Compound, Space group, Case, Method, Remark, Surface energy [J/m2]
Cu4As(110) surface, "I4/m, #87", 12.3-Å-thick slab, DFT (r2SCAN), doubtful: it includes the strain energy of another functional's geometry, 1.44